First-principles data

| Crystal | Functional | Remark | log10(kd/s⁻¹) for desorption at 200 °C | log10(kd/s⁻¹) for desorption at 300 °C | log10(kd/s⁻¹) for desorption at 400 °C |
|---|---|---|---|---|---|
| cyclo[C(CH2CH3)CH2CH2CH2CH2CH] surface species on molybdenum (110) | detailed balance with unit sticking on optB88-vdW//rev-vdW-DF2 | the same calculation in rev-vdW-DF2 missed its lab check on binding energies | 1.7 | 4.7 | 6.7 |